rhombohedral ordered AlP$_{0.5}$As$_{0.5}$ [R3m], +1.5% uniaxial strain along [0001]
functional: DFT (PBEsol)
volume per atom: 21.8 A^3/atom

CuAu-ordered Ga$_{0.5}$Al$_{0.5}$N [P-4m2], +3% biaxial strain in the (110) plane
functional: PBE+D3(BJ)
theoretical band gap: 2.34 eV

tetragonal Ni$_{2}$Cu [I4/mmm]
functional: DFT (PBEsol)
magnetic moment: 0.30 μ_B/atom

tetragonal BaCaTi$_{2}$O$_{6}$ [P4/mmm], +4.5% biaxial strain in the (001) plane
functional: DFT (PBEsol)
strain energy per atom: 49.44 meV per atom
average in-plane stress (σ$_{xx}$ + σ$_{yy}$)/2 (tensile > 0): 13.71 GPa

Mn [Fm-3m]
functional: PET-OMat-S (machine-learned potential)
B$_{0}$: 75 GPa
measured: Mn (I-43m): bulk modulus 123.56 GPa (298 K)

tetragonal ordered In$_{0.8}$Al$_{0.2}$As [I-4m2]
functional: DFT (PBEsol)
lattice constant a: 4.249 angstrom
c-axis lattice parameter: 29.96 angstrom
density: 5.285 g/cc
avg. NN distance r$_{NN}$: 2.586 angstrom
minimum first-shell distance around As: 2.496 angstrom
maximum distance from As to its first-shell neighbors: 2.633 angstrom

monoclinic MnVS$_{3}$ [C2/m]
functional: DFT (LDA)
highest spin moment of any atom: 3.601 μ_B

alpha-SnO [P4/nmm], +1.5% biaxial strain in the (001) plane, other dimensions held
functional: r2SCAN+rVV10
remark: without LO-TO splitting
top zone-centre optical mode: 451 1/cm

monoclinic ordered Cd$_{0.5}$Zn$_{0.5}$Cl$_{2}$ [C2/m]
functional: MACE-MPA-0+D3(BJ) (machine-learned potential)
volume per atom: 23.0 A^3/atom

SnSi2O6 [C2], +3% uniaxial strain along [100]
functional: DFT (PBEsol)
lattice constant a: 9.477 angstrom
b: 4.840 angstrom
c-axis lattice parameter: 5.619 angstrom
density: 3.491 g/cc
avg. NN distance r$_{NN}$: 1.660 angstrom
minimum first-shell distance around O: 1.621 angstrom

tetragonal K$_{2}$PtH$_{4}$ [I4/mmm], -0.8% uniaxial strain along [100]
functional: DFT (PBEsol)
theoretical E$_{g}$^dir: 2.625 eV

CdZrCSe [P3m1]
functional: PET-OMAD-S+D3(BJ) (machine-learned potential)
G$_{H}$: 15.61 GPa
Hill-averaged Young's modulus: 42.74 GPa
elastic constant C$_{11}$: 75.71 GPa
elastic constant C$_{12}$: 42.31 GPa
elastic constant C$_{13}$: 41.01 GPa
elastic constant C$_{33}$: 90.16 GPa

Na2TiO3 [C2/c], +0.5% uniaxial strain along [001]
functional: r2SCAN0
theoretical E$_{g}$^dir: 6.177 eV

trigonal InGa$_{3}$Se$_{3}$S [P3m1]
functional: HSE06@PBE
theoretical E$_{g}$^dir: 1.405 eV

orthorhombic TiWAl [Fmm2], -0.8% uniaxial strain along [010]
functional: PET-MAD-S 1.6 (machine-learned potential)
strain energy per atom: 0.755 meV per atom
uniaxial tensile stress (negative in compression): -1.878 GPa

BaCaF2Cl2 [R-3m], at 1 GPa
functional: DFT (PBE)
dilatation ΔV/V: -3.906 %